First-principles data

## Ti5Pd (space group Cmmm)
DFT (LDA) results
remark: doubtful: it includes the strain energy of another functional's geometry
E$_f$: -0.19 eV/atom

## Sr-Zn-Ag-Ga compound SrZn$_2$AgGa (space group I4mm, no. 107)
r2SCAN-L results
mean density of states in a window of roughly ±0.2 eV centred on E$_F$: 0.477 states/eV per atom

## NiO (nickel oxide) (space group R$\bar{3}$m, no. 166), uniaxial strain ε = -2% along [1$\bar{1}$00]
r2SCANh results
magnetic moment: 0.00 μB per atom

## Ta-W-Mo compound Ta$_2$WMo$_2$ (space group I4mm, no. 107)
DFT-PBEsol results
(ρλ)_ab: 7.230 10⁻¹⁶ Ω m²
c-axis resistivity–mean free path product: 9.528 10⁻¹⁶ Ω m²
Poisson's ratio (Voigt–Reuss–Hill average): 0.317
longitudinal wave velocity of the polycrystalline aggregate: 5.182 km/s
transverse elastic wave velocity in the polycrystal: 2.682 km/s
Debye temperature Θ$_D$ from the average sound velocity: 353.4 K

## ZnCu$_3$O$_4$ (zinc copper oxide) (space group Pm$\bar{3}$m, no. 221)
rVV10 results
E$_f$: -0.79 eV/atom

## Mg$_3$CdS$_4$ (magnesium cadmium sulfide) (space group P$\bar{4}$3m, no. 215), uniaxial strain ε = -2.25% along [001]
PET-OMAD-S (machine-learned potential) results
volume per atom: 23.0 A^3/atom

## S2 Se4 Sn1 Zr2 (space group P3m1, no. 156), uniaxial strain ε = -1.2% along [11$\bar{2}$0]
rVV10 results
volume per atom: 25.2 A^3/atom

## ZnGeO3 (space group Amm2), +1% uniaxial strain along [010]
DFT-r2SCAN results
calculated direct gap E$_g$,dir: 1.956 eV

## Cl6 Rb2 Se1 (space group Fm$\bar{3}$m, no. 225)
DFT-HSE06 results
calculated direct gap E$_g$,dir: 3.614 eV

## Mg2NbIn (space group P4/mmm)
DFT-HSE06 results
C$_{13}$: 42.80 GPa
C$_{33}$: 151.7 GPa
C$_{44}$: 64.70 GPa
Poisson's ratio (Voigt–Reuss–Hill average): 0.213
longitudinal wave velocity of the polycrystalline aggregate: 5.491 km/s
transverse elastic wave velocity in the polycrystal: 3.315 km/s

## As3 Ga2 In2 Sb1 (space group R3m, no. 160)
DFT-PBEsol results
compression modulus: 57 GPa

## Sc-Co-Ga compound Sc$_3$Co$_2$Ga (space group P4/mmm, no. 123), uniaxial strain ε = -3.6% along [001]
DFT-HSE06 results
calculated E$_g$: 0.00 eV

## Al1 Ga1 S1 Se1 (space group Pm, no. 6)
r2SCAN+D3(BJ) results
E$_f$: -0.86 eV/atom

## Pd$_4$S (tetrapalladium sulfide) (space group P$\bar{4}$2$_1$c, no. 114)
DFT-HSE06 results
mean density of states in a window of roughly ±0.4 eV centred on E$_F$: 0.375 states/eV per atom

## ZnHgS2 (space group Pmn21)
HISS results
calculated E$_g$: 2.01 eV

## HfSn$_2$S$_6$ (hafnium tin sulfide) (space group R$\bar{3}$, no. 148), at 2 GPa
r2SCAN+D3(BJ) results
volume per atom: 21.8 A^3/atom

## Mg-Ag-Sn compound Mg$_6$AgSn (space group P4/mmm, no. 123)
TPSS results
volume per atom: 21.3 A^3/atom

## LiHF2 (space group R-3m)
DFT-r2SCAN results
remark: doubtful: two programs disagree under PBEsol; without LO-TO splitting
highest phonon wavenumber at q = 0 (without LO–TO splitting): 1524 cm-1

## SnCSi (space group Imm2)
HSE12s results
volume per atom: 16.9 A^3/atom

## H4 I1 N1 (space group Imm2, no. 44)
mBEEF results
volume per atom: 16.5 A^3/atom

## SnCuLa$_3$Se$_7$ (space group P6$_3$), +2.4% (0001) biaxial strain, out-of-plane dimension fixed
HISS results
calculated direct gap E$_g$,dir: 2.749 eV

## Sc2GaAlN4 (space group C2/m), at 4 GPa
DD-r2SCANH results
calculated direct gap E$_g$,dir: 2.881 eV

## La-Au-Zn compound La$_3$AuZn$_2$ (space group P4/mmm, no. 123)
DFT-r2SCAN results
calculated E$_g$: 0.00 eV

## Bi1 F1 O2 Pb1 (space group P2$_1$/m, no. 11), uniaxial strain ε = -0.75% along [001]
DFT-r2SCAN results
volume per atom: 18.2 A^3/atom